Formula & Space group & System & Theory & Remark & Result \\
\hline
the aqueous cleavage of the Ge-H bond of Ge(GeH3)3-H (a cluster model of germanium) by OH⁻ with N(CH3)4⁺ & - & 3 further explicit waters, etchant at 1 mol/L, its parts already together, direct path with no adduct & ωB97M-V/C-PCM//B3LYP-D4 & this method missed its lab check; no saddle was found, so a constrained structure stands in for it; in ωB97M-V/SMD it lies below a neighboring minimum, so is no barrier from that side & free energy ΔG at 25 °C of the first activated complex, in which Ge-O forms as Ge-H breaks, taking the separated reactants as zero 120.5 kJ mol⁻¹ \\
cubic indium aluminum arsenide InAl$_3$As$_4$ & P$\bar{4}$3m & Pd dopant on an Al site, ordered alloy & G0W0@r²SCAN + r²SCAN relaxation energies & less sure for a partly filled d or f shell; may be too deep; not converged with the cell's size; not checked against measurements & ε(0/+1) − E$_v$ 0.55 eV \\
reaction AlH3(N(CH3)3)* → AlH3* + N(CH3)3* on Al/Ni-terminated NiAl(110) precovered with 3.0 (EtCp) per nm² & - & simulation cell of 1.64 nm² in the surface plane & RPBE//rev-vdW-DF2 & the layer rearranges into a higher form than its reference, and a lower one may exist; any barrier to entering the layer is left out; only an estimate, as no saddle converged & transition-state energy referenced to the vapour-phase reactant 0.89 eV \\
amorphous oxide with a metal composition of In:Ga:Zn = 4:1:1 & - & Zn atom (bonded to 3 O; to 4 O without the defect; 2.43 Å from the defect) at interstitial H (charge -1; as a hydroxyl; nearest metals Zn at 2.4 Å, In at 2.5 Å, Zn at 2.7 Å, In at 2.8 Å and In at 3.0 Å) & DFT-r2SCAN & such values missed their lab check; a learned potential made the glass; it may ionize in a larger cell; metals trap two of the electrons, and in HSE06 such forms are almost never as stable as charge +1 & nuclear quadrupole coupling constant C_Q of ⁶⁷Zn 18.0 MHz; asymmetry parameter η of the electric field gradient tensor 0.63 \\
an extra In atom in amorphous Zr2Al2O7 & - & charge +3, Fermi level at mid-gap, mean over cells' lowest sites & r²SCAN+rVV10 on r²SCAN geometries & not checked against measurements; a learned potential made the glass & E$_{sol}$ (ref. bulk In) 0.28 eV; solution energy relative to a free In atom -2.37 eV \\
amorphous oxide with a metal composition of In:Ga:Zn = 3:1:1 & - & In atom (bonded to 6 O; 3.54 Å from the defect) at an O vacancy holding one H (charge -1; as H on metal; the missing O was bonded to 3 In and 1 Zn; nearest metals In at 2.0 Å, Zn at 2.2 Å, In at 2.3 Å, In at 2.3 Å and Ga at 3.0 Å) & DFT-r2SCAN & such values missed their lab check, which had only other elements; a learned potential made the glass; it may ionize in a larger cell; metals trap two of the electrons, and in HSE06 such forms are almost never as stable as charge +1; includes a lasting rearrangement of the glass & ¹¹⁵In quadrupolar coupling constant C_Q -114 MHz; asymmetry parameter η of the electric field gradient tensor 0.48 \\
As dangling bond (backed by one Al, one Ga and one In) with added NH2 near the interface of Al2O3 on As-terminated In0.5Ga0.5As(001) & - & top interface Al$_2$O$_3$/In$_{0.5}$Ga$_{0.5}$As(001) with As termination, no. 1, 1.1 Å on the In$_{0.5}$Ga$_{0.5}$As side & DFT-HSE06 & one site in one model; the site was built around H, so may be tight; a lower structure may be missing; the passivant also bonds to other atoms; not checked against measurements & passivation reaction energy (negative if exothermic) exchanging atoms with N$_2$ molecules and H$_2$ molecules at a Fermi level at mid-gap of In$_{0.5}$Ga$_{0.5}$As -1.04 eV; ΔE$_{pass}$ for NH$_3$ → 1/2 H$_2$ passivation (exothermic < 0), E$_F$ at midgap of In$_{0.5}$Ga$_{0.5}$As 0.08 eV \\
MgO & Fm-3m & Ga on Mg's site next to N on O's site, charge 0, atom: Ga with 1 N at 1.92 Å and 5 O at 2.10 to 2.11 Å, part of the defect & HSE06 ΔSCF on r²SCAN geometries & such values missed their lab check, which had only other elements & Ga 2p core-level shift with respect to Ga_Mg in the +1 charge state -0.90 eV \\
hydroxylated α-Al$_2$O$_3$ (0001) with a bridging OH density of 15.3 nm⁻² & - & reaction O-H* + GeCl4 → O-GeCl3* + HCl (first ligand exchange), periodic cell with a 1.37 nm² cross section & transition-state theory on r²SCAN+rVV10 & this method missed its lab check on barriers & log10 of the gas-surface reaction rate per available site (s⁻¹) at a reactant partial pressure of 1 Torr and 100 °C -0.6; log10 of the gas-surface reaction rate per available site (s⁻¹) at a reactant partial pressure of 1 Torr and 200 °C -0.2; log10 of the gas-surface reaction rate per available site (s⁻¹) at a reactant partial pressure of 1 Torr and 300 °C 0.1; log10 of the gas-surface reaction rate per available site (s⁻¹) at a reactant partial pressure of 1 Torr and 400 °C 0.3; log10 of the first-order rate constant in s⁻¹ for barrier crossing from the adsorbed state at 100 °C 4.6; log10 of the first-order rate constant in s⁻¹ for barrier crossing from the adsorbed state at 200 °C 6.2 \\
diamond cubic Si & Fd-3m & N on Si's site next to S on Si's site, charge 0, spin 1/2, about C3v symmetry & DFT-HSE06 & the cell is far too small for this state; sensitive to the k-mesh & summed spin population Σρ(N) 0.01 electrons; summed spin population Σρ(S) 0.03 electrons; summed spin population Σρ(Si) 0.96 electrons \\
Hf diffusion in bulk fcc Cu & - & - & RPBE & the same calculation in r2SCAN missed its lab check & E$_a$ (diffusion, incl. any defect formation) 1.45 eV \\
Si-for-S substitution in a freestanding monolayer of GaS & - & - & DFT-HSE06 & such values missed their lab check & ε(-2/-1) − E$_v$ 3.25 eV; E$_c$ − ε(-2/-1) -0.01 eV; (-1/-2) charge transition level relative to the vacuum level -3.52 eV \\